When C15H15FN2O3 (space group P-1) is calculated with r2SCAN+rVV10, the average Bader charge of C is 0.39 e, the average Bader charge of H is 0.07 e, the average Bader charge of O is -1.22 e, the average Bader charge of N is -1.30 e and the average Bader charge of F is -0.69 e.

When Mg2Pd4Au3 (space group C2/m, No. 12) is calculated with DFT-r2SCAN, the average Bader charge of Mg is 1.63 e, the average Bader charge of Pd is -0.41 e and the average Bader charge of Au is -0.54 e.

When MoMn4Al (space group F-43m, No. 216) is calculated with DFT-r2SCAN, the average Bader charge of Mo is -0.07 e, the average Bader charge of Mn is -0.24 e and the average Bader charge of Al is 1.03 e.

We ran DFT-r2SCAN on NaYb(CO3)2 (space group Pmc2_1, No. 26) and found that its average Bader charge of Na is 0.89 e, its average Bader charge of Yb is 2.23 e, its average Bader charge of C is 2.38 e and its average Bader charge of O is -1.31 e.

We ran r2SCAN+rVV10 on SrCd2Br6·8H2O (space group P21212) and found that its average Bader charge of Sr is 1.72 e, its average Bader charge of Cd is 1.09 e, its average Bader charge of O is -1.26 e, its average Bader charge of H is 0.62 e and its average Bader charge of Br is -0.62 e.

When GdTaSi (space group P4/nmm, No. 129) is calculated with DFT-r2SCAN, the average Bader charge of Gd is 1.29 e, the average Bader charge of Ta is 0.46 e and the average Bader charge of Si is -1.75 e.

When TlCrI4 (space group C2/c) is calculated with r2SCAN+U+rVV10, the average Bader charge of Tl is 0.64 e, the average Bader charge of Cr is 1.25 e and the average Bader charge of I is -0.47 e.

When Sr2Pd3PtSb4 (space group P-4m2, No. 115) is calculated with DFT-r2SCAN, the average Bader charge of Sr is 1.45 e, the average Bader charge of Pd is -0.67 e, the average Bader charge of Pt is -0.98 e and the average Bader charge of Sb is 0.02 e.

We ran r2SCAN+rVV10 on Ba2SrAs2 (space group P2_1/c, No. 14) and found that its average Bader charge of Ba is 1.29 e, its average Bader charge of Sr is 1.33 e and its average Bader charge of As is -1.96 e.

We ran r2SCAN+rVV10 on K3Tl2NpS6 (space group C2/m, No. 12) and found that its average Bader charge of K is 0.80 e, its average Bader charge of Tl is 0.90 e, its average Bader charge of Np is 2.05 e and its average Bader charge of S is -1.04 e.

When Y3Rh9Ga3Si2 (space group P-62m) is calculated with DFT-r2SCAN, the average Bader charge of Y is 1.70 e, the average Bader charge of Rh is -0.89 e, the average Bader charge of Ga is 0.41 e and the average Bader charge of Si is 0.82 e.

We ran DFT-r2SCAN on MgPdZn4 (space group F-43m, No. 216) and found that its average Bader charge of Mg is 1.62 e, its average Bader charge of Pd is -0.87 e and its average Bader charge of Zn is -0.19 e.